First-principles data

DFT (r2SCAN) run on Rb2HfS3 (Pnma) finished: E_f = -1.74 eV/atom
r2SCAN+rVV10 with HSE06 band edges run on tetragonal ZnGa2Se4(100) on a cubic Ge(100) substrate finished: VBO (film − the substrate) = -1.19 eV, CBO (film − the substrate) = 0.564 eV
r2SCAN+rVV10 run on R-3m Bi2Te2S(0001) on R-3m NaLuS2(0001) finished: work of separation = 0.335 J/m², shortest interfacial contact distance = 3.27 Å, dipole-induced potential shift at the interface = 1.73 eV
HSE06+SOC run on InxGa1−xSb (x = 0.4375)/InxAl1−xSb (x = 0.25) heterostructure, coherently strained to (001)-oriented GaSb finished: CBO (second layer − the first layer) = 0.564 eV, VBO (first layer − the second layer) = 0.372 eV, calculated band gap of the first layer = 0.326 eV, calculated band gap of the second layer = 1.26 eV